DFT results

| Formula | Space group | System | Method | Remark | Result |
|---|---|---|---|---|---|
| diamond cubic Si | Fd-3m | Te on Si's site next to interstitial C, net spin 1 μB at charge +1 and 0 μB at charge 0 | HISS | such barriers missed their lab check, and real ones can be far lower | classical electron-capture energy barrier from the crossing of the configuration-coordinate curves, initial charge +1 0.64 eV; Marcus barrier for electron capture in charge state +1 0.40 eV; Marcus barrier height for hole trapping at the defect with charge 0 1.11 eV |
| bixbyite diindium trioxide | - | Br-for-O substitution, net spin 0 μB at charge +3 and 1 μB at charge +2 | r2SCAN meta-GGA | one charge would lose its carrier to a band; the carrier changes its orbital on the way; the host also self-traps holes; from an extrapolated curve; such barriers missed their lab check, and real ones can be far lower | classical barrier to hole trapping by the defect in charge state +2, from configuration-coordinate curves 0.77 eV; Marcus barrier height for hole trapping at the defect with charge +2 0.79 eV |
| zinc-blende ZnS | - | Au-for-Zn substitution, net spin 1 μB at charge 0 and 0 μB at charge -1 | r2SCAN meta-GGA | from an extrapolated curve; such barriers missed their lab check, and real ones can be far lower | classical barrier to hole trapping by the defect in charge state -1, from configuration-coordinate curves 0.33 eV |
| alpha-Al2O3 | R-3c | C on O's site next to a vacancy of O, net spin 1 μB at charge +1 and 0 μB at charge 0, in a metastable form at charge +1 | HSE06 hybrid DFT | such barriers missed their lab check, and real ones can be far lower | classical electron-capture energy barrier from the crossing of the configuration-coordinate curves, initial charge +1 1.90 eV; Marcus barrier for electron capture in charge state +1 1.63 eV; classical barrier to hole trapping by the defect in charge state 0, from configuration-coordinate curves 1.45 eV; Marcus barrier height for hole trapping at the defect with charge 0 1.45 eV |
| cubic gallium monophosphide | - | Ir-for-Ga substitution, net spin 0 μB at charge +2 and 1 μB at charge +1 | HSE06 hybrid DFT | such barriers missed their lab check, and real ones can be far lower | classical barrier to hole trapping by the defect in charge state +1, from configuration-coordinate curves 0.00 eV; Marcus barrier height for hole trapping at the defect with charge +1 0.00 eV |
| InGaZnO4 (indium gallium zinc oxide) | P2/m | Ga on the Zn site adjacent to an O interstitial, with its cations ordered, net spin 1 μB at charge 0 and 0 μB at charge -1 | HISS | one charge is never the lowest (negative U); such barriers missed their lab check, and real ones can be far lower | classical electron-capture energy barrier from the crossing of the configuration-coordinate curves, initial charge 0 0.00 eV; Marcus barrier for electron capture in charge state 0 0.00 eV; classical barrier to hole trapping by the defect in charge state -1, from configuration-coordinate curves 0.19 eV; Marcus barrier height for hole trapping at the defect with charge -1 0.03 eV |
| wurtzite zinc monoxide | P63mc | Mg-for-Zn substitution adjacent to an O-site vacancy, net spin 1 μB at charge +1 and 0 μB at charge 0 | r2SCAN meta-GGA | one charge is never the lowest (negative U); the pair isn't bound at some charges; such barriers missed their lab check, and real ones can be far lower | classical electron-capture energy barrier from the crossing of the configuration-coordinate curves, initial charge +1 0.02 eV |
| anatase (titanium(IV) oxide) | - | Cu-for-Ti substitution, net spin 3 μB at charge 0 and 2 μB at charge -1 | HSE06 hybrid DFT | the same atoms are lower as another defect; from an extrapolated curve; such barriers missed their lab check, and real ones can be far lower | classical electron-capture energy barrier from the crossing of the configuration-coordinate curves, initial charge 0 1.10 eV; Marcus barrier for electron capture in charge state 0 0.72 eV |
| monoclinic HfO2 | P21/c | Sr on Hf's site next to a vacancy of O, on the O site with 3 Hf neighbours at a mean 2.08 Å, net spin 1 μB at charge +1 and 0 μB at charge 0 | HSE06 hybrid DFT | one charge is never the lowest (negative U); from an extrapolated curve; such barriers missed their lab check, and real ones can be far lower | classical electron-capture energy barrier from the crossing of the configuration-coordinate curves, initial charge +1 2.08 eV |
| α-quartz silicon(IV) oxide | P3221 | Mg-for-Si substitution adjacent to an O-site vacancy, net spin 0 μB at charge +2 and 1 μB at charge +1, in a metastable form at charge +1 | r2SCAN meta-GGA | it has rearranged away from the named sites; an unsure charge correction; one vibration describes it poorly; from an extrapolated curve; such barriers missed their lab check, and real ones can be far lower | classical electron-capture energy barrier from the crossing of the configuration-coordinate curves, initial charge +2 0.33 eV; Marcus barrier for electron capture in charge state +2 0.49 eV; Marcus barrier height for hole trapping at the defect with charge +1 0.54 eV |
| monoclinic gallium sesquioxide | - | Be-for-Ga substitution adjacent to an O-site vacancy, on the Ga site with 6 O neighbours at a mean 2.00 Å and the O site with 3 Ga neighbours at a mean 1.87 Å, net spin 1 μB at charge 0 and 0 μB at charge -1, in a metastable form at charge 0 | HISS | one charge is never the lowest (negative U); the host also self-traps holes; such barriers missed their lab check, and real ones can be far lower | classical barrier to hole trapping by the defect in charge state -1, from configuration-coordinate curves 0.66 eV; Marcus barrier height for hole trapping at the defect with charge -1 0.38 eV |
| zinc-blende ZnTe | - | Ge-for-Zn substitution, net spin 1 μB at charge +1 and 0 μB at charge 0 | r2SCAN meta-GGA | such barriers missed their lab check, and real ones can be far lower | classical electron-capture energy barrier from the crossing of the configuration-coordinate curves, initial charge +1 0.97 eV; Marcus barrier for electron capture in charge state +1 1.09 eV; classical barrier to hole trapping by the defect in charge state 0, from configuration-coordinate curves 0.20 eV; Marcus barrier height for hole trapping at the defect with charge 0 0.14 eV |
| wurtzite aluminium nitride | P63mc | As-for-Al substitution, net spin 1 μB at charge -1 and 0 μB at charge -2 | HISS | one charge is never the lowest (negative U); such barriers missed their lab check, and real ones can be far lower | classical electron-capture energy barrier from the crossing of the configuration-coordinate curves, initial charge -1 0.07 eV; Marcus barrier for electron capture in charge state -1 0.10 eV |
| zinc-blende boron nitride | - | Cu-for-B substitution, net spin 1 μB at charge -1 and 0 μB at charge -2 | HISS | such barriers missed their lab check, and real ones can be far lower | classical electron-capture energy barrier from the crossing of the configuration-coordinate curves, initial charge -1 2.11 eV; Marcus barrier for electron capture in charge state -1 2.08 eV |
| zinc-blende GaAs | F-43m | Si on As's site next to a vacancy of As, net spin 0 μB at charge 0 and 1 μB at charge -1 | HISS | one charge is never the lowest (negative U); from an extrapolated curve; such barriers missed their lab check, and real ones can be far lower | classical barrier to hole trapping by the defect in charge state -1, from configuration-coordinate curves 1.73 eV |
| diamond-cubic Ge | Fd-3m | Bi on Ge's site next to C on Ge's site, net spin 0 μB at charge +1 and 1 μB at charge 0 | r2SCAN meta-GGA | from an extrapolated curve; such barriers missed their lab check, and real ones can be far lower | classical electron-capture energy barrier from the crossing of the configuration-coordinate curves, initial charge +1 0.02 eV; Marcus barrier for electron capture in charge state +1 0.00 eV; Marcus barrier height for hole trapping at the defect with charge 0 0.00 eV |
| ordered Hf0.5Zr0.5O2 | Pc | Y-for-Zr substitution adjacent to a H interstitial defect, net spin 1 μB at charge -1 and 0 μB at charge -2, in a metastable form at charge -1 | DD-r2SCAN | one charge is never the lowest (negative U); such barriers missed their lab check, and real ones can be far lower | classical electron-capture energy barrier from the crossing of the configuration-coordinate curves, initial charge -1 0.12 eV; Marcus barrier for electron capture in charge state -1 0.20 eV |
| 4H-SiC | P63mc | Ge on Si's site next to a vacancy of C, on the hexagonal site of Si and the quasi-cubic site of C, net spin 0 μB at charge +2 and 1 μB at charge +1 | HSE06 hybrid DFT | the carrier changes its orbital on the way; from an extrapolated curve; such barriers missed their lab check, and real ones can be far lower | classical electron-capture energy barrier from the crossing of the configuration-coordinate curves, initial charge +2 0.46 eV |
| hexagonal gallium mononitride | - | Ca-for-Ga substitution adjacent to a Mn-for-Ga substitution, net spin 4 μB at charge -1 and 5 μB at charge -2 | r2SCAN meta-GGA | the pair isn't bound at some charges; such barriers missed their lab check, and real ones can be far lower | classical electron-capture energy barrier from the crossing of the configuration-coordinate curves, initial charge -1 0.10 eV; Marcus barrier for electron capture in charge state -1 0.10 eV; Marcus barrier height for hole trapping at the defect with charge -2 0.97 eV |
| HfSiO4 (hafnium(IV) silicate) | I41/amd | vanadium-for-Hf substitution, net spin 0 μB at charge +1 and 1 μB at charge 0 | HISS | such barriers missed their lab check, and real ones can be far lower | classical barrier to hole trapping by the defect in charge state 0, from configuration-coordinate curves 0.01 eV; Marcus barrier height for hole trapping at the defect with charge 0 0.01 eV |
| cubic yttrium sesquioxide | - | Sb-for-Y substitution, on the Y site with 6 O neighbours at a mean 2.28 Å, net spin 0 μB at charge +2 and 1 μB at charge +1 | r2SCAN meta-GGA | one charge is never the lowest (negative U); the host also self-traps holes; such barriers missed their lab check, and real ones can be far lower | classical barrier to hole trapping by the defect in charge state +1, from configuration-coordinate curves 0.30 eV; Marcus barrier height for hole trapping at the defect with charge +1 0.42 eV |
| baddeleyite (zirconium(IV) oxide) | - | Mg-for-Zr substitution, net spin 2 μB at charge +2 and 1 μB at charge +1 | DD-r2SCAN | the same atoms are lower as another defect; the host also self-traps holes; from an extrapolated curve; such barriers missed their lab check, and real ones can be far lower | classical barrier to hole trapping by the defect in charge state +1, from configuration-coordinate curves 0.06 eV; Marcus barrier height for hole trapping at the defect with charge +1 0.07 eV |
| zinc-blende indium monophosphide | - | In on the P site, net spin 3 μB at charge +1 and 2 μB at charge 0 | r2SCAN meta-GGA | from an extrapolated curve; such barriers missed their lab check, and real ones can be far lower | classical electron-capture energy barrier from the crossing of the configuration-coordinate curves, initial charge +1 0.11 eV |
| sinoite (disilicon dinitride oxide) | - | P-for-Si substitution, net spin 0 μB at charge +1 and 1 μB at charge 0 | DD-r2SCAN | one charge is never the lowest (negative U); the carrier changes its orbital on the way; such barriers missed their lab check, and real ones can be far lower | classical barrier to hole trapping by the defect in charge state 0, from configuration-coordinate curves 1.69 eV |